Computed values

[r2SCAN] wurtzite AlN with Ca on 16.7% of the cation sites and Hf on 16.7% of the cation sites, (0001) film at +2% biaxial strain, one quasi-random Al32Ca8Hf8N48 cell, uniform polarization reversal through the layered hexagonal structure (remark: not checked against measurements): polarization switching barrier = 209.0 meV per formula unit, energy difference between the reversed and initial states at fixed dopant positions = -15.2 meV per formula unit, P_s along c (ΔP/2) = 101.2 μC/cm2
[optB88-vdW on rev-vdW-DF2 geometries] bare Mo(110), ordered monolayer of the thiol C6HF5S (R-SH → RS* + ½ H2, R = pentafluorophenyl), 3.58 molecules per nm², 2 per cell (remark: not checked against measurements): grafting energy per molecule from the vapour onto the ungrafted surface (favourable when negative) = -2.84 eV
[r²SCAN molecular dynamics] clean W(100), one impact of a neutral 25 eV He atom, normal incidence, impact parameters 1.45 and 1.70 Å to two top-layer W atoms, slab at 0 K, depth measured from the topmost host atom, positive inward (remark: one trajectory, not a mean): potential energy gain after 0.4 fs = 0.06 eV, potential energy gain after 2.3 fs = 0.22 eV, potential energy gain after 4.1 fs = 0.63 eV, potential energy gain after 6 fs = 1.62 eV, potential energy gain after 8 fs = 4.27 eV, potential energy gain after 10.1 fs = 7.33 eV
[PBEsol on rescaled r²SCAN geometries] AlRh (#221), bound I–vacancy pair, with the vacancy on the Rh site,, iodine with 8 Al and 6 Rh in its coordination shell (remark: not checked against measurements; the small cell strains the interstitial, raising its energy): binding energy of interstitial iodine to the vacancy excluding ZPE (positive for attraction) = 6.41 eV, E_b(I–vacancy) for interstitial I (positive = bound, incl. r²SCAN ZPE) = 6.42 eV
[r2SCAN] Ni at the Σ9 (111)/(-1-15)[1-10] asymmetric tilt grain boundary in fcc Cu, most stable site, one solute atom per 1.00 nm²: distance from the Ni solute to the nearest Cu atom = 2.40 angstrom, atoms-in-molecules (AIM) charge of the Ni solute atom = -0.11 e, volume of the Voronoi polyhedron around the Ni solute = 10.9 Å³
[r²SCAN + T-matrix and Boltzmann transport] tetragonal GeO₂, oxygen monovacancy (V_O), uncharged defects, mean over crystal directions (remark: this method missed its lab check; a lower structure may have been missed; this charge state may not be the stable one): defect concentration for a 10% reduction in lattice thermal conductivity at 300 K = 1.9e+19 cm⁻³, defect concentration for a 50% reduction in lattice thermal conductivity at 300 K = 3e+20 cm⁻³
[r²SCAN+rVV10] vacuum-separated Hf₀.₅Zr₀.₅O₂ (001) slab containing 6 cation layers and constructed from the monoclinic structure (space group P21/c), 2×1 cell with Hf and Zr in alternating planes, unpassivated surfaces, 2 Ga replacing Hf and 1 O vacancy per 53-Å² cell, dopants centrally placed (remark: not checked against measurements; the doped film is only metastable): average effective coordination number of Ga = 4.2, mean distance from Ga to its bonded neighbours = 1.905 angstrom, avg. Ga partial charge (Bader) = 1.94 e, shortest interatomic distance d(Ga–Ga) = 3.41 angstrom, closest Ga-to-O-vacancy distance = 2.14 angstrom, mean change in the vectors of bonds distant from the dopant sites = 0.16 angstrom
[HSE06] near-interface N_O in an a-Al₂O₃/a-InGa₃Zn₂O₈ stack, z = 1.8 Å into a-Al₂O₃ (z = 0 at interface 1), bonding neighbors: 2 Al, 1 Ga (remark: one site in one model; shallow levels aren't counted; includes a wider rearrangement of the stack; a more oxidized form may be more stable): equilibrium charge state for E_F = E_VBM of a-InGa₃Zn₂O₈ = 3 e, q at E_F = E_CBM of amorphous InGa₃Zn₂O₈ = -1 e